First-principles data

## LaPt in Cmcm
DFT (PBEsol) results
atomic volume: 24 Å³ per atom